Computed values

Calculations on TbRu2Ge2 (space group No. 139) with DFT (r2SCAN) yield an electrons per atom (filled shells, Ge 4p) of 2.8 and a band centre from the Fermi level (filled shells, Ge 4p) of -3.55 eV.
With DFT (r2SCAN), we obtain for CaTi(PO4)2 (space group No. 15) an electrons per atom (filled shells, Ti 3d) of 1.9, a band centre from the valence band top (filled shells, Ti 3d) of -3.87 eV, an electrons per atom (filled shells, P 3p) of 1.0, a band centre from the valence band top (filled shells, P 3p) of -4.95 eV, an electrons per atom (filled shells, O 2p) of 5.0 and a band centre from the valence band top (filled shells, O 2p) of -2.71 eV.
With r2SCAN+rVV10, we obtain for Li2C2O2N8·4H2O (space group No. 2) an electrons per atom (filled shells, C 2p) of 2.1, a band centre from the valence band top (filled shells, C 2p) of -5.63 eV, an electrons per atom (filled shells, O 2p) of 4.9, a band centre from the valence band top (filled shells, O 2p) of -3.84 eV, an electrons per atom (filled shells, N 2p) of 2.9 and a band centre from the valence band top (filled shells, N 2p) of -4.60 eV.
Calculations on Rb2Ga2Si3O10 (space group No. 5) with DFT (r2SCAN) yield an electrons per atom (filled shells, Si 3p) of 0.9, a band centre from the valence band top (filled shells, Si 3p) of -3.81 eV, an electrons per atom (filled shells, O 2p) of 5.1 and a band centre from the valence band top (filled shells, O 2p) of -2.07 eV.
Calculations on CaLaPd2Pt6B2 (space group P6/mmm) with DFT (r2SCAN) yield an electrons per atom (filled shells, Pt 5d) of 8.9, a band centre from the Fermi level (filled shells, Pt 5d) of -3.72 eV, an electrons per atom (filled shells, B 2p) of 2.5 and a band centre from the Fermi level (filled shells, B 2p) of -5.43 eV.
Calculations on CaYAgTe3 (space group No. 62) with r2SCAN+rVV10 yield an electrons per atom (filled shells, Ag 4d) of 9.9, a band centre from the valence band top (filled shells, Ag 4d) of -4.44 eV, an electrons per atom (filled shells, Y 4d) of 1.9, an electrons per atom (filled shells, Te 5s) of 1.8, a band centre from the valence band top (filled shells, Te 5s) of -10.88 eV and an electrons per atom (filled shells, Te 5p) of 4.9.
With DFT (r2SCAN), we obtain for Mn3B (space group No. 82) an electrons per atom (filled shells, Mn 3d) of 5.8, a band centre from the Fermi level (filled shells, Mn 3d) of -2.68 eV, an electrons per atom (filled shells, B 2p) of 2.9 and a band centre from the Fermi level (filled shells, B 2p) of -4.03 eV.
Calculations on TiCuGa (space group No. 63) with DFT (r2SCAN) yield an electrons per atom (filled shells, Ga 4p) of 2.7 and a band centre from the Fermi level (filled shells, Ga 4p) of -3.36 eV.
Calculations on α-Sr2VO4 (space group I4/mmm) with r2SCAN+U yield an electrons per atom (filled shells, V 3d) of 2.9, a band centre from the valence band top (filled shells, V 3d) of -3.99 eV, an electrons per atom (filled shells, O 2p) of 5.1 and a band centre from the valence band top (filled shells, O 2p) of -3.61 eV.
Calculations on Ba3P4O13 (space group No. 2) with DFT (r2SCAN) yield an electrons per atom (filled shells, Ba 5p) of 5.9, a band centre from the valence band top (filled shells, Ba 5p) of -9.96 eV, an electrons per atom (filled shells, P 3p) of 1.1, a band centre from the valence band top (filled shells, P 3p) of -5.26 eV, an electrons per atom (filled shells, O 2p) of 5.1 and a band centre from the valence band top (filled shells, O 2p) of -2.61 eV.
With DFT (r2SCAN), we obtain for Y2Ni3Al (space group P63/mmc) an electrons per atom (filled shells, Y 4d) of 2.3, a band centre from the Fermi level (filled shells, Y 4d) of -2.35 eV, an electrons per atom (filled shells, Ni 3d) of 8.8, a band centre from the Fermi level (filled shells, Ni 3d) of -1.97 eV, an electrons per atom (filled shells, Al 3p) of 2.5 and a band centre from the Fermi level (filled shells, Al 3p) of -2.83 eV.
With DFT (r2SCAN), we obtain for KNaNbOF5 (space group No. 33) an electrons per atom (filled shells, K 3p) of 6.0, a band centre from the valence band top (filled shells, K 3p) of -9.58 eV, an electrons per atom (filled shells, Nb 4d) of 2.3, a band centre from the valence band top (filled shells, Nb 4d) of -2.86 eV, an electrons per atom (filled shells, O 2p) of 4.7 and a band centre from the valence band top (filled shells, O 2p) of -0.31 eV.